| formula | space group | system | method | remark | result |
|---|---|---|---|---|---|
| Na2SiTe4Zn | I-4, No. 82 | - | PBEsol | - | static dielectric constant 11.3 |
| GeO12Se4Si | P-1, No. 2 | - | HSE06 | - | computed band gap 6.18 eV |
| K2LiNaSSe | Pmm2, No. 25 | -1% biaxial strain in the (100) plane | r²SCAN | - | longest distance from K to its first shell of neighbours 3.476 Å; strain normal to the (100) plane 0.624 % |
| ScB3N4 | Pm | - | r²SCAN | - | formation energy -1.08 eV per atom |
| F6InSbV | P3, No. 143 | -1% biaxial strain in the (0001) plane | HSE06 | - | computed band gap 2.58 eV |
| As2SSe2 | R-3m, No. 166 | +3% biaxial strain in the (0001) plane, other dimensions held | CHGNet 0.3.0+D3(BJ) (machine-learned potential) | - | lowest optical phonon at the zone centre (negative if imaginary) -129.8 cm⁻¹ |
| AlAs3Ga2InSb | Amm2, No. 38 | - | LDA+SOC | - | computed band gap 0.00 eV |
| Hf2N4OSTi2 | Amm2, No. 38 | - | WC | doubtful | mean electron effective mass 0.30 electron masses |